PbCd3Se2S2 [C2, monoclinic] by r2SCAN meta-GGA → avg. distance from Se to its 4 NNs 2.735 Å, avg. distance from S to its 4 NNs 2.624 Å
Nb2CoNi5 intermetallic [C222, orthorhombic] by MACE-MPA-0 (machine-learned potential) → bulk modulus K 225 GPa
GaAl2BP4 [Pmm2, orthorhombic], P = 1.5 GPa by HSE06 hybrid DFT → V/N 18 Å³ per atom
Nb4Rh4Sn3Sb (niobium rhodium tin antimonide) [P-43m, cubic] by TM → density of electronic states g(E) within roughly 0.4 eV on either side of the Fermi level 0.879 states/eV per atom